First-principles data

hydroxylated monoclinic HfO2 (-111) facet with 2.3 terminal OH and 2.3 μ-OH groups per nm², surface O atom (bonded to Hf, and to Ti of the adsorbate; level with the adsorbate-free surface's top heavy atom) beside the adsorbed product of the step O-H* + O-Ti(OiPr)3* → (O)2Ti(OiPr)2* + iPrOH (earlier: Ti(OiPr)4 binds at O-H and loses OiPr as iPrOH), coverage 0.76 × 10¹⁴ cm⁻² by r²SCAN+rVV10 (remark: the product may have lower forms) -> bond length O-Hf 2.06 Å, bond length O-Ti (to the adsorbate) 1.75 Å